Computed values

[HSE06 on r2SCAN geometries] amorphous In2O3, O atom (neighbours In at 2.06 Å (which has 5 O), In at 2.12 Å (6 O), In at 2.15 Å (6 O); 3.86 Å from the defect) at an O vacancy (charge +2; the missing O was bonded to 4 In; nearest metals In at 2.1 Å, In at 2.1 Å, In at 2.6 Å, In at 3.0 Å and In at 3.5 Å) (remark: such values missed their lab check; a learned potential made the glass): ¹⁷O C_Q = 5.15 MHz, electric-field-gradient (EFG) asymmetry η = 0.56
[LAK on r2SCAN geometries] amorphous In-Ga oxide (In:Ga = 1:2), O atom (bonded to 1 In and 3 Ga at 1.92 to 2.23 Å), defect-free, quenched sample 8 (remark: such values missed their lab check; a learned potential made the glass): ¹⁷O C_Q = -1.95 MHz